transition-state theory on r²SCAN+rVV10 run on amorphous Al2O3 with 7.2 OH per nm², reaction O-H* + HfI4 → O-HfI3* + HI, 1.11 nm² cell, gas at 10 Pa (remark: this method missed its lab check on sticking probabilities; a higher saddle may lie on the way; a lower path may exist; one patch of a glass that a learned potential made; other bonds change too; the slab has a lower form) finished: log10 of the reverse rate constant in s⁻¹ (250 °C) = 12.0, log10 of the reaction probability per collision (250 °C) = 0.0
r²SCAN+rVV10 run on Hf-doped rutile TiO2 (1 Hf replacing Ti in 8 formula units), epitaxial (110) film, -2% misfit strain, C2/m phase, ideal rutile frame with a ≤ b (remark: not checked against measurements; for one orientation of the dopants) finished: lattice constant a = 4.601 Å, lattice constant b = 4.601 Å, lattice constant c = 2.927 Å, volume per formula unit = 30.98 Å³, largest deviation of a cell angle from 90° = 1.3 degrees
r²SCAN run on molecular N2 trapped interstitially in an amorphous In/Ga/Zn oxide, In:Ga:Zn = 5:1:3, for EF at the CB minimum and a reservoir of N2 gas, at the edge of a void where it settles at charge 0 as undissociated N2, one N having zero metal coordination and its partner attached to Zn at 2.48 Å (remark: a learned potential made the glass; not checked against measurements; without dispersion; one site in one model) finished: formation energy (charge 0) = 0.70 eV
RPA@PBEsol//r²SCAN+rVV10 run on H2S adsorbed on graphite(0001), molecular adsorption, coverage 0.77 nm⁻² finished: adsorption energy (negative if bound) = -0.15 eV
binary-encounter-Bethe (BEB) theory on Hartree-Fock orbitals with an ωB97M-V threshold run on gaseous Mg(OAc), name: (acetato)magnesium (remark: not checked against measurements) finished: total electron-impact ionization cross section at 8 eV = 0.426 Å², total electron-impact ionization cross section at 10 eV = 1.05 Å², total electron-impact ionization cross section at 12 eV = 1.53 Å², total electron-impact ionization cross section at 15 eV = 2.32 Å², total electron-impact ionization cross section at 20 eV = 4.03 Å², total electron-impact ionization cross section at 30 eV = 6.71 Å²
r²SCAN+rVV10 run on initially clean Al(111) after adsorption of 7.3 I atoms per nm², removal of one surface atom as AlI3(g), surface unit cell of 0.83 nm² (remark: not checked against measurements; a rebuilt layer, which a real surface needn't reach; an upper bound) finished: removal energy (at the easiest site found, with any ligands taken from the surface) = 1.21 eV
HSE06 run on an O vacancy with added 2 H near the interface of amorphous Al2O3 on amorphous InGaZnO4, 5.1 Å into the amorphous Al2O3 from interface 2 (remark: one site in one model; one charge is only metastable; the passivant doesn't stay bonded at the defect; includes a wider rearrangement of the stack; an unsure charge correction; this method missed its lab check) finished: transition level above valence band of amorphous InGaZnO4 (+4/+2) = 2.80 eV
r²SCAN+rVV10 run on unsupported 2-cation-layer (001) slab cleaved from ferroelectric o-ZrO2 (Pca21), c is the polar axis, no adsorbates, in-plane lattice allowed to relax, areas and surface polarity labels refer to the as-cut slab (remark: not checked against measurements; the film left that phase as it relaxed, and what it became depends on the search) finished: effective coordination number in cation layer 1 (counted from the polarization's positive face) = 4.9, effective coordination number in cation layer 2 (counted from the polarization's positive face) = 4.9
transition-state theory on rev-vdW-DF2//r²SCAN+rVV10 run on clean W(110), reaction HfCp(NMe2)3 → Hf(C5H5)(NMe2)2* + NMe2* (HfCp(NMe2)3 = (cyclopentadienyl)tris(dimethylamido)hafnium) at a full inhibitor layer of methanethiol (bound by MeSH → CH3S* + ½ H2; 8.1 per nm²), 1.48 nm² supercell, gas pressure 10 Pa (remark: not checked against measurements; a surface atom is drawn up, over an unknown barrier; from a constrained structure, not a true saddle; with estimated vibrations) finished: log10 of the rate constant of the reaction from the adsorbed state in s⁻¹ (250 °C) = -46.3
scalar-relativistic r²SCAN run on pair of neutral N and Hg atoms in vacuum, classical trajectories on the repulsive branch of the lowest potential curve found, N impinging on stationary Hg, laboratory impact energy (remark: not checked against measurements) finished: nuclear stopping cross section (at 107 eV) = 39.0 eV Å², nuclear stopping cross section (at 321 eV) = 70.4 eV Å², nuclear stopping cross section (at 1070 eV) = 121 eV Å², nuclear stopping cross section (at 3209 eV) = 172 eV Å²
RPBE + defect scattering theory run on dinickel silicide [#62], Ti_Ni, Ni site, Wyckoff 4c, nearest neighbor Si, dNN = 2.29 Å (remark: not checked against measurements) finished: residual resistivity in the dilute limit (averaged over directions) = 43.5 μΩ cm per at.%
r²SCAN+rVV10 run on NH2 on pristine cubic (bixbyite) In2O3(111), molecular adsorption, coverage 0.56 nm⁻² (remark: not checked against measurements; a self-trapped state could be lower; the gap nearly closes, so it's sensitive to the cell and method; a bond of the surface opens) finished: adsorption energy (negative if bound) = -1.44 eV
PBEsol run on moly disilicide [#139], C11b-type, sheared along [100] on the (011) plane, remaining stresses relaxed to zero finished: true shear stress (at 1.4% shear strain) = 2.82 GPa, true shear stress (at 3.5% shear strain) = 7.02 GPa, true shear stress (at 7% shear strain) = 13.8 GPa, true shear stress (at 10.5% shear strain) = 19.9 GPa, true shear stress (at 14% shear strain) = 24.8 GPa
LDA on r²SCAN+rVV10 geometries run on tetragonal BaTiO3(001) film (space group P4mm) between two short-circuited SrO-terminated SrRuO3(001) electrodes, 17 cation layers, TiO2-terminated, -1% biaxial strain, cubic perovskite SrRuO3 strained to match the film, abrupt interfaces, single domain (remark: the same calculation in r2SCAN+rVV10 missed its lab check; sensitive to spin; a band edge is near the Fermi level in r2SCAN+rVV10, so carriers may spill into the film; includes any change in the interface's bonding) finished: change in the electron barrier on polarization switching (pointing away from the electrode minus toward it) = 0.89 eV
ωB97M-V//PBE0-D3(BJ) run on gas-phase reaction [YPh3]2 → 2 YPh3 (remark: not checked against measurements) finished: dissociation enthalpy at 298 K = 311.8 kJ/mol, Gibbs energy of reaction at 298 K and 1 bar = 243 kJ/mol, Gibbs energy of reaction at 500 K and 1 bar = 194 kJ/mol, Gibbs energy of reaction at 700 K and 1 bar = 146 kJ/mol
RPBE//ωB97M-V run on gas-phase reaction SiCl3OH → SiCl2O + HCl (remark: the same calculation in ωB97M-V missed its lab check on main-group barriers; the saddle lies below the separated products) finished: activation enthalpy at 298 K (one step) = 217.9 kJ/mol
r²SCAN run on La-Ir-In compound LaIrIn2 [#63], DFT-r2SCAN optimised structure, a0 < c0 < b0 finished: product ρλ of resistivity and mean free path (constant mean free path, along a) = 19.7 ×10⁻¹⁶ Ω m², product ρλ of resistivity and mean free path (constant mean free path, along b) = 20.9 ×10⁻¹⁶ Ω m², product ρλ of resistivity and mean free path (constant mean free path, along c) = 16.1 ×10⁻¹⁶ Ω m², product ρλ of resistivity and mean free path (constant mean free path, from the conductivity's mean over directions) = 18.7 ×10⁻¹⁶ Ω m²
HSE06 on r²SCAN+rVV10 geometries run on LaAlO3 with the perovskite structure, epitaxial (001) film at +2% misfit strain, orthorhombic Imma (remark: not checked against measurements) finished: computed band gap = 4.90 eV
r²SCAN run on S replacing Al at the coincidence interface of RhAl(110) with O-terminated α-quartz SiO2(0001), energetically preferred site, 1.25 nm² of interface per solute atom, 10:6 surface cells matched at 0°, mismatch strain of 0.9% and -1.1% taken up by SiO2 (remark: an idealized interface, with no sites tried inside the SiO2; the partner has distorted; a lower structure may exist) finished: shortest S-Rh distance from the solute = 2.14 Å, shortest S-O distance from the solute = 2.70 Å, shortest S-Al distance from the solute = 2.95 Å, Bader charge of the S solute = -0.21 e, Voronoi volume of the S solute = 16.1 Å³
HSE06 ΔSCF on r²SCAN+rVV10 geometries run on amorphous HfO2 bearing 6.7 OH groups per square nanometer, C atom (bonded to 3 H and Si; one of 3 alike) of intact adsorbed SiMe3(NMe2), surface coverage 0.84 nm⁻² (remark: not checked against measurements; one small patch, and a learned potential made the glass) finished: core-level C 1s binding-energy shift (relative to C bonded to 3 H and Si in gaseous SiMe3(NMe2)) = -0.62 eV
r²SCAN with semicore states run on amorphous mixed oxide of indium, gallium and zinc in the atomic proportions 4:1:1, In atom (bonded to 6 O at 2.12 to 2.26 Å), non-defective cell, melt-quench realization 3 (remark: such values missed their lab check, which had only other elements; a learned potential made the glass; the sign means little, as η is near 1) finished: quadrupole coupling C_Q of ¹¹⁵In = 125 MHz
HSE06 on r²SCAN+rVV10 geometries run on wurtzite GaN with Zn on 33.3% of the cation sites and Nb on 16.7% of the cation sites, stress-free, one quasi-random Ga24Zn16Nb8N48 cell, uniform polarization reversal through the layered hexagonal structure (remark: not checked against measurements) finished: switching barrier = 215.5 meV per formula unit
HSE06 run on zincblende Ge0.5Si0.5, Br_Ge, ordered cell, defect charge +1 (remark: rough, as its electronic state depends on the k-points; rough, as an atom is too loosely held to be harmonic) finished: stretching force constant between Br and Si (the 4 nearest Si) = 0.0 eV/Å²
HSE06-D3//r²SCAN+rVV10 run on InMe3 adsorbed on amorphous SiO2 with 4.1 F per nm², molecular adsorption, coverage 0.69 nm⁻² (remark: not checked against measurements; one small patch, and a learned potential made the glass; the surface is metastable, as it has a lower form) finished: adsorption energy (negative if bound) = -0.67 eV